DFT results

With r2SCAN+rVV10, we obtain for the etch step *GaF + HF(g) → *GaF-F + H (on 1 N) (HF splitting its H-F bond) on GaN(0001), with three F for every four top Ga atoms (at a site where one Ga atom starts bonded to F at 1.77, N at 1.95, N at 1.97, N at 1.97 Å, 1.05 nm² cell) (remark: the polar slab has an unscreened field; the saddle covers only a later part of the step) a q_TS(N) of the reacting atom (Bader) of -1.68 e, a q_TS(Ga) of the reacting atom (Bader) of 1.81 e, a q_TS(F) of the reacting atom (Bader) of -0.71 e and a q_TS(H) of the reacting atom (Bader) of 0.60 e.